Calculations on one triplet O2 molecule in SnO2 in non-crystalline form (solute at rest in its lowest-energy site in one amorphous cell, centred 2.16 Å from the nearest atom of the solute-free host, minimum solute–host separation r(O–O) = 2.27 Å) with r2SCAN+rVV10 (remark: a learned potential made the glass; the search can miss sites where the gas takes an electron or reacts) yield a Bader charge of the molecule of -0.22 e, a share of the free molecule's spin that stays on it of 0.88, a bond length in the molecule of 1.238 Å, a largest displacement of an atom of the glass of 0.37 Å and a strain energy of the glass of 0.68 eV.
Calculations on one H2O molecule in amorphous ZnSnO3 (at one cell's bottleneck, in a ring of 3 Sn, 2 Zn and 5 O atoms, centred 1.67 Å from the nearest atom of the undisturbed glass, closest contact H to O 1.27 Å, at the transition state) with r2SCAN+rVV10 (remark: a learned potential made the glass; bonds of the glass change; for the intact gas, which may also react with the glass) yield a Bader charge of the molecule of -0.04 e, a longest bond length in the molecule of 1.078 Å, a largest displacement of an atom of the glass of 1.12 Å and a strain energy of the glass of 2.78 eV.
Calculations on one H2 molecule in As2Se3 in non-crystalline form (most favorable site in one cell, center to nearest glass atom 3.15 Å before insertion, shortest contact after insertion 3.14 Å for H–As, no thermal motion) with r2SCAN+rVV10 (remark: a learned potential made the glass) yield a Bader charge of the molecule of -0.02 e, a bond length in the molecule of 0.749 Å, a largest displacement of an atom of the glass of 0.09 Å and a strain energy of the glass of 0.00 eV.
With r2SCAN+rVV10, we obtain for one triplet O2 molecule in Hf2Si2O5N2 in non-crystalline form (solute at rest in its lowest-energy site in one amorphous cell, centred 2.44 Å from the nearest atom of the solute-free host, minimum solute–host separation r(O–O) = 2.64 Å) (remark: a learned potential made the glass; the search can miss sites where the gas takes an electron or reacts) a Bader charge of the molecule of -0.05 e, a share of the free molecule's spin that stays on it of 0.98, a bond length in the molecule of 1.223 Å, a largest displacement of an atom of the glass of 0.20 Å and a strain energy of the glass of 0.10 eV.
Calculations on one H2 molecule in HfAl2O5 in non-crystalline form (most favorable site in one cell, center to nearest glass atom 2.39 Å before insertion, shortest contact after insertion 2.16 Å for H–O, no thermal motion) with r2SCAN+rVV10 (remark: a learned potential made the glass; for the intact gas, which may also react with the glass) yield a Bader charge of the molecule of -0.01 e, a bond length in the molecule of 0.748 Å, a largest displacement of an atom of the glass of 0.12 Å and a strain energy of the glass of 0.05 eV.
With r2SCAN+rVV10, we obtain for one N2 molecule in glassy SiO_x at x = 1.75 (Si40O70 structural model) (at one cell's bottleneck, in a ring of 7 Si and 6 O atoms, centred 2.38 Å from the nearest atom of the undisturbed glass, closest contact N to O 2.63 Å, at the transition state) (remark: the glass is a bond-switching model) a Bader charge of the molecule of -0.03 e, a bond length in the molecule of 1.112 Å, a largest displacement of an atom of the glass of 0.25 Å and a strain energy of the glass of 0.15 eV.
Calculations on one N2 molecule in Y2Si2O7 in non-crystalline form (most favorable site in one cell, center to nearest glass atom 2.23 Å before insertion, shortest contact after insertion 2.57 Å for N–O, no thermal motion) with r2SCAN+rVV10 (remark: a learned potential made the glass; bonds of the glass change) yield a Bader charge of the molecule of -0.11 e, a bond length in the molecule of 1.114 Å, a largest displacement of an atom of the glass of 0.55 Å and a strain energy of the glass of 0.23 eV.
With r2SCAN+rVV10, we obtain for one HF molecule in amorphous Si30B8O72 (borosilicate glass, 4 B : 15 Si) (at one cell's bottleneck, in a ring of 6 Si, 2 B and 8 O atoms, centred 2.03 Å from the nearest atom of the undisturbed glass, closest contact H to O 1.54 Å, at the transition state) (remark: the glass is a bond-switching model) a Bader charge of the molecule of -0.05 e, a bond length in the molecule of 0.958 Å, a largest displacement of an atom of the glass of 0.43 Å and a strain energy of the glass of 0.36 eV.
With r2SCAN+rVV10, we obtain for one H2 molecule in amorphous Sc2O3 (at one cell's bottleneck, in a ring of 3 Sc and 3 O atoms, centred 1.8 Å from the nearest atom of the undisturbed glass, closest contact H to Sc 1.94 Å, at the transition state) (remark: a learned potential made the glass; for the intact gas, which may also react with the glass) a Bader charge of the molecule of -0.04 e, a bond length in the molecule of 0.756 Å, a largest displacement of an atom of the glass of 0.24 Å and a strain energy of the glass of 0.46 eV.
Calculations on one H2 molecule in Si-rich hydrogenated amorphous silicon nitride (a-SiN:H, 13 at.% H, Si52N56H16 supercell) (at one cell's bottleneck, in a ring of 9 Si and 5 N atoms, centred 1.3 Å from the nearest atom of the undisturbed glass, closest contact H to H 1.91 Å, at the transition state) with r2SCAN+rVV10 (remark: the glass is a bond-switching model) yield a Bader charge of the molecule of -0.04 e, a bond length in the molecule of 0.745 Å, a largest displacement of an atom of the glass of 1.26 Å and a strain energy of the glass of 0.45 eV.
With r2SCAN+rVV10, we obtain for one HCl molecule in normal-density SiO2 continuous random network generated by bond switching (TS geometry at one supercell's bottleneck, centred 2.49 Å from the nearest atom of the empty host, with a closest H–O contact of 2.55 Å) (remark: the glass is a bond-switching model; the gas only turns or shifts at the saddle; the top is approximate, as no saddle converged) a Bader charge of the molecule of 0.02 e, a bond length in the molecule of 1.279 Å, a largest displacement of an atom of the glass of 0.31 Å and a strain energy of the glass of 0.26 eV.
With r2SCAN+rVV10, we obtain for one CO molecule in GeS2 in non-crystalline form (most favorable site in one cell, center to nearest glass atom 2.98 Å before insertion, shortest contact after insertion 2.40 Å for C–Ge, no thermal motion) (remark: a learned potential made the glass) a Bader charge of the molecule of -0.07 e, a bond length in the molecule of 1.140 Å, a largest displacement of an atom of the glass of 0.21 Å and a strain energy of the glass of 0.08 eV.